Computed values

We ran r2SCAN+SOC on WCo₃ (Pm3̄n) and found that its net spin moment is 0.72 μB per atom.
We ran r2SCAN+D3(BJ) on Mo2Re2S7Se (P3m1) (at 1 GPa) and found that its relative change in volume ΔV/V0 is -2.261 %.
When MgCd₃Zn₂Te₆ (Cm) is calculated with HSE06, the E_f is -0.65 eV atom⁻¹.
We ran TM on BaAgLiSe2 (Cmme) and found that its volume per atom is 24.3 Å^3/atom.
When La3In2Ga (P-3m1) (-0.8% biaxial strain in the (11-20) plane) is calculated with r2SCAN+rVV10, the volume per atom is 28.8 Å^3/atom.
When NaScSn₂O₆ (R3) is calculated with GGA-PBEsol (remark: without LO-TO splitting), the maximum zone-center phonon frequency (no LO-TO splitting) is 686 cm⁻¹.
We ran AM05 on MnCo3Al2 (P-3m1) (-1.5% uniaxial strain along [0001]) and found that its density of states within about 0.4 eV of the Fermi energy is 0.630 states/eV per atom, its spin polarisation in the vicinity of the Fermi level is 56.29 % and its highest spin magnetic moment among all atomic sites is 2.548 μB.
When BeAl₂SiN₄ (I4̄2m) is calculated with LDA (remark: doubtful: it includes the strain energy of another functional's geometry), the E_f is -1.56 eV atom⁻¹.
We ran r2SCAN+rVV10 on MoWCo₄Ni₂ (Cmmm) and found that its density of states within about 0.2 eV of the Fermi energy is 1.070 states/eV per atom.
We ran r2SCAN+rVV10 on YHgSTe (R3̄m) and found that its volume per atom is 27.9 Å^3/atom.
We ran HSE06 on Ni₆AgCu (C2/m) and found that its net spin moment is 0.70 μB per atom.
We ran GGA-PBEsol on SrPtCuGa₂ (P4/nmm) (remark: doubtful) and found that its density of states within about 0.2 eV of the Fermi energy is 0.504 states/eV per atom.
When LiSeAsTe (Cm) is calculated with GGA-PBEsol, the lowest zone-centre optic mode frequency (negative when imaginary) is 36.10 cm⁻¹.
We ran PET-OMat-S (machine-learned potential) on PdNi₂CuIn₂ (Cmmm) and found that its GH is 35.15 GPa, its Hill-averaged Young's modulus is 94.74 GPa, its νH is 0.348, its speed of sound (longitudinal, polycrystalline) is 4.290 km/s, its S-wave velocity of the polycrystalline material is 2.073 km/s and its θD from elastic constants is 267.2 K.
When Cs₃ReO₄ (I4̄2m) is calculated with HSE06 (remark: doubtful: two programs disagree under PBEsol), the lattice parameter c is 8.607 Å.
We ran PET-MAD-S 1.6 (machine-learned potential) on In₄GaP₄Sb (R3m) and found that its lowest zone-centre optic mode frequency (negative when imaginary) is 31.44 cm⁻¹.
We ran TPSS on In₂PAs (P3̄m1) (remark: doubtful: it includes the strain energy of another functional's geometry) and found that its E_f is 0.02 eV atom⁻¹.
We ran TM on Cs₂HfF₄Br₂ (C2/m) (remark: doubtful: it relaxed to a cell whose proportions differ from the given one's by over 8%) and found that its theoretical min. direct gap is 5.099 eV.
We ran vdW-DF3-opt1 on Mg₄Hg₃S₆Se (R3m) and found that its E_f is -0.94 eV atom⁻¹.
We ran SOGGA11-X on ScAl₆GaN₈ (P3m1) and found that its theoretical band gap is 5.98 eV.
We ran r²SCAN on CeNiSi (P6₃/mmc) (remark: without LO-TO splitting) and found that its maximum zone-center phonon frequency (no LO-TO splitting) is 329 cm⁻¹.
When In₄Al₃As₄Sb₃ (R3m) is calculated with r²SCAN, the volume per atom is 28.8 Å^3/atom.
We ran GGA-PBEsol on La₄PdO₇ (C2/m) and found that its E_f is -3.05 eV atom⁻¹.
We ran LDA on Fe₇Ni (Pmmm) (remark: doubtful: it includes the strain energy of another functional's geometry) and found that its E_f is 0.12 eV atom⁻¹.
We ran GGA-PBEsol on ScCu₂Zn (P4/mmm) and found that its B0 is 112 GPa.
When Au₄AgPd (C2/m) is calculated with PET-MAD-S 1.6 (machine-learned potential), the lowest zone-centre optic mode frequency (negative when imaginary) is 64.17 cm⁻¹.
When Au₂ZnSiS₂Te₂ (C2) is calculated with HSE12s, the theoretical min. direct gap is 2.287 eV and the optical transition energy (median) is 4.926 eV.
We ran GGA-PBEsol on Cs₂Rb₂AuBr₂Cl (P2/m) and found that its volume per atom is 41.9 Å^3/atom.
We ran PET-MAD-S 1.6+D3(BJ) (machine-learned potential) on Se2O (C2) and found that its GH is 12.95 GPa, its Hill-averaged Young's modulus is 32.24 GPa, its νH is 0.245, its speed of sound (longitudinal, polycrystalline) is 2.836 km/s, its S-wave velocity of the polycrystalline material is 1.649 km/s and its θD from elastic constants is 199.9 K.
When CoAu₅In₂Bi₂ (P3m1) (external pressure of 2 GPa) is calculated with BEEF-vdW, the theoretical band gap is 0.00 eV.
We ran HSE06+D3(BJ) on C₂H₃AuClN (P2₁/m) (external pressure of 2 GPa) and found that its lowest zone-centre optic mode frequency (negative when imaginary) is 29.70 cm⁻¹.
When Au3Bi3Te5Se (Cm) is calculated with r²SCAN (remark: doubtful: the cells may differ in a second way, such as a distortion that only some of them made, so their differences needn't come from the stated change), the B0 is 26 GPa.